First-principles data

## PdCuZnAl (P4mm)
r²SCAN results
imaginary part of the interband dielectric function at 0.5 eV: 19
imaginary part of the interband dielectric function at 0.75 eV: 16
imaginary part of the interband dielectric function at 1 eV: 17
imaginary part of the interband dielectric function at 1.25 eV: 20
imaginary part of the interband dielectric function at 1.5 eV: 16
imaginary part of the interband dielectric function at 2 eV: 6.4

## Cu4Au3Zn4 (Immm)
r²SCAN results
real part of the relative permittivity at 633 nm: -12
dielectric loss factor ε″ at 633 nm wavelength: 14